First-principles data

| Compound | Space group | Case | Method | Remark | Result |
|---|---|---|---|---|---|
| zirconium nickel silicide (ZrNi2Si2) | I4/mmm | biaxially strained by -2.25% in the (110) plane, cell otherwise fixed | PET-OMat-S (machine-learned potential) | without LO-TO splitting | top zone-centre optical mode 542 1/cm |
| scandium indium cadmium selenide (ScInCdSe3) | Cmcm | - | r²SCAN0 | doubtful: this method may have relaxed the cell to another structure than the given one | computed VBM–CBM gap 2.58 eV |